DFT results

PBEsol run on (101) surface of α-cristobalite SiO2 with 4.9 Q³ silanols/nm², band of the Mo-O stretch of O bonded to Mo and Si (mixed with the Si-O stretch of O bonded to Mo and Si; one mode per cell) at the reacting site before the step O-MoCl4* + AlMe3 → O-MoMeCl3* + AlMe2Cl (earlier: MoCl5 binds at O-H and loses Cl as HCl), 1.6 nm² cell finished: mean length of the bonds involved in the stretch = 1.792 Å
HSE06-D3(BJ) on r²SCAN+rVV10 geometries run on parallel bilayer of H-WTe2 on ZrS2 in AbC BcB stacking, sites lettered from the bottom, anions in capitals, strained to a common lattice (remark: not checked against measurements; rough, as the gap is nearly or fully closed; sensitive to the layer spacing, which this method didn't relax) finished: energy relative to AbC AbA stacking = 24.56 meV per unit cell
r2SCAN run on zinc blende ZnSe, Cl–N complex (Cl_Se–N_Se), charge 0, Cs symmetry, local vibrational mode: the highest of 4, mainly a stretch of Zn-N finished: fraction of the mode's kinetic energy localized on the defect's N atom = 0.91, kinetic energy distribution (KED) fraction for one zinc atom 1.92 Å from the defect's nitrogen = 0.07, displacement angle θ relative to ⟨100⟩ (defect N) = 27 deg
PBEsol ΔSCF on r²SCAN+rVV10 geometries run on bare anatase-phase TiO2 (101) substrate, C atom (bonded to 3 H and C) of intact adsorbed acetic acid, coverage 0.86 per nm² (remark: not checked against measurements) finished: C 1s binding energy shift relative to C bonded to 3 H and C in gas-phase AcOH = -0.49 eV